DFT-r2SCAN predicts that LaRuIn5 (P4/mmm) has a volume of 24.3 Å³/atom.
r2SCAN+rVV10 gives Sr6Bi2AsN (P2_1/c) a volume of 33.1 Å³/atom.
r2SCAN+rVV10 predicts that Cs3KIn2Cl6 (cesium potassium indium chloride) (C2/m) has a volume of 35.9 Å³/atom.
DFT-r2SCAN predicts that Li2ZnSnO4 (Pc) has a volume of 11.8 Å³/atom.
DFT-r2SCAN predicts that CuNiSe2 (copper nickel selenide) (Pc) has a volume of 16.8 Å³/atom.
DFT-r2SCAN gives BaAu3Al4 (P4/mmm) a volume of 21.1 Å³/atom.
r2SCAN+rVV10 predicts that CsRbPbS2 (cesium rubidium lead sulfide) (C2/m) has a volume of 41.0 Å³/atom.
r2SCAN+rVV10 predicts that SrAg2InSe4 (I-42m) has a volume of 25.5 Å³/atom.